Calculated properties

Crystal & Space group & Method & Result & lab value \\
\hline
Ca6Mg16Zn7 & Fm-3m & r2SCAN meta-GGA & density 2.74 g/cm³; energy above competing phases -1 meV/atom; cohesive energy 1.89 eV/atom; states at Fermi level 0.51 per eV per atom & - \\
NaLaS2 & C2/m & r2SCAN meta-GGA & density 3.70 g/cm³; energy above competing phases 36 meV/atom; cohesive energy 4.82 eV/atom & - \\
Zr3Ge2As & I-4m2 & r2SCAN meta-GGA & density 7.07 g/cm³; energy above competing phases 36 meV/atom; cohesive energy 5.61 eV/atom; states at Fermi level 0.53 per eV per atom & - \\
K18Ni10Sn11O40 & P1 & r2SCAN+U & density 5.06 g/cm³; energy above competing phases 27 meV/atom & - \\
Sr7LaIr4Ta4O24 & R3 & r2SCAN meta-GGA & density 8.58 g/cm³; cohesive energy 6.30 eV/atom; states at Fermi level 0.163 per eV per atom & - \\
MgTi4C2N3 & R-3m & r2SCAN meta-GGA & density 4.72 g/cm³; energy above competing phases 21 meV/atom; states at Fermi level 0.19 per eV per atom & - \\
KZn6S6Cl & Pmn21 & r2SCAN+rVV10 & density 3.69 g/cm³; energy above competing phases 56 meV/atom; cohesive energy 3.29 eV/atom & - \\
Os2B3 & P63/mmc & r2SCAN meta-GGA & density 14.26 g/cm³; energy above competing phases 118 meV/atom; cohesive energy 7.12 eV/atom; states at Fermi level 0.24 per eV per atom & density = 14.48 g/cm³ (hexagonal, theoretical density from lattice) \\
TiNb4S9 & P63/mmc & DFT-LDA & density 4.69 g/cm³; energy above competing phases 86 meV/atom; states at Fermi level 0.58 per eV per atom & - \\
CaCuMnO4 & Pmc21 & r2SCAN+U & density 5.15 g/cm³; energy above competing phases 73 meV/atom & - \\
V2Pd2N & R-3m & r2SCAN meta-GGA & density 8.86 g/cm³; energy above competing phases 49 meV/atom; cohesive energy 5.15 eV/atom; states at Fermi level 0.91 per eV per atom & - \\
Ni2Sn & P63/mmc & DFT (PBEsol) & density 9.72 g/cm³; energy above competing phases 77 meV/atom; states at Fermi level 0.62 per eV per atom & - \\
Ge3SiO8 & Cmmm & r2SCAN meta-GGA & density 5.81 g/cm³; cohesive energy 5.32 eV/atom & - \\
K3SbO4 & P2/c & r2SCAN meta-GGA & density 3.88 g/cm³; energy above competing phases 37 meV/atom; cohesive energy 3.76 eV/atom & - \\
Ba2HgTe2 & P4/nmm & r2SCAN+rVV10 & density 6.15 g/cm³; energy above competing phases 69 meV/atom; cohesive energy 3.64 eV/atom & - \\
Hf5Rh2In4 & Pbam & r2SCAN meta-GGA & density 11.72 g/cm³; energy above competing phases -28 meV/atom; cohesive energy 5.31 eV/atom; states at Fermi level 0.24 per eV per atom & - \\
Pd12AuSb3 & P4/mmm & r2SCAN meta-GGA & density 11.87 g/cm³; energy above competing phases 19 meV/atom; cohesive energy 4.09 eV/atom; states at Fermi level 0.25 per eV per atom & - \\
SrCa5Ge2Se4S4 & Cm & r2SCAN+rVV10 & density 3.65 g/cm³; energy above competing phases 59 meV/atom; cohesive energy 4.61 eV/atom & - \\
Sr3TaAs3O & Pnma & r2SCAN+rVV10 & density 5.15 g/cm³; energy above competing phases -66 meV/atom; cohesive energy 4.97 eV/atom & - \\
MoO3 & R3c & r2SCAN+U & density 4.45 g/cm³; energy above competing phases 14 meV/atom & MoO3 (molybdite, Pnma): density = 4.71 g/cm³ (299 K, X-ray density) \\
Rb2Sc2Te3S & R3m & r2SCAN+rVV10 & density 4.53 g/cm³; energy above competing phases 35 meV/atom; cohesive energy 4.16 eV/atom & - \\
Mg3Ta4O12F2 & P3 & r2SCAN meta-GGA & density 7.06 g/cm³; energy above competing phases 77 meV/atom; cohesive energy 6.63 eV/atom & - \\
La3RhC4 & C2/m & r2SCAN meta-GGA & density 6.60 g/cm³; energy above competing phases 34 meV/atom; cohesive energy 6.37 eV/atom; states at Fermi level 0.22 per eV per atom & - \\
NaCrSnO4 & Pmc21 & r2SCAN meta-GGA & density 5.57 g/cm³; energy above competing phases 16 meV/atom; cohesive energy 4.83 eV/atom & - \\
cubic La2O3 & Ia-3 & r2SCAN meta-GGA & density 5.88 g/cm³; energy above competing phases -443 meV/atom; cohesive energy 6.96 eV/atom & density = 5.898 g/cm³ (cubic); La2O3 (P-3m1): cohesive energy = 7.052 eV per atom (heats of formation) \\
Ti4Pt4Ge3Sb & P-43m & r2SCAN meta-GGA & density 9.98 g/cm³; energy above competing phases 54 meV/atom; cohesive energy 5.53 eV/atom; states at Fermi level 0.62 per eV per atom & - \\
CsNaLi6Si8O20 & P-1 & r2SCAN+rVV10 & density 2.61 g/cm³; energy above competing phases 30 meV/atom; cohesive energy 5.79 eV/atom & - \\
ZnAs2O4 & P21/c & r2SCAN+rVV10 & density 4.70 g/cm³; energy above competing phases -16 meV/atom; cohesive energy 4.18 eV/atom & density = 4.62 g/cm³ (leiteite, single crystal) \\
CuTi5Te10 & Cm & r2SCAN meta-GGA & density 5.98 g/cm³; cohesive energy 3.87 eV/atom; states at Fermi level 0.467 per eV per atom & - \\
Cs2HfO2(O2) & Cmcm & r2SCAN meta-GGA & density 6.18 g/cm³; energy above competing phases 73 meV/atom; cohesive energy 5.02 eV/atom & - \\
CsSr2Ni2Ir4Ge2Si2As2 & I4/mmm & r2SCAN meta-GGA & density 8.54 g/cm³; energy above competing phases 53 meV/atom; cohesive energy 5.00 eV/atom; states at Fermi level 0.37 per eV per atom & - \\
Sn3O2F2 & Pnma & r2SCAN+rVV10 & density 5.83 g/cm³; cohesive energy 4.40 eV/atom & - \\